Simulation summary

- single Mg adatom on the Ti(0001) surface: DFT (PBEsol) (remark: the same calculation in r2SCAN+rVV10 missed its lab check on barriers; the program warned about an electronic state) hopping diffusion barrier in the easiest direction 0.031 eV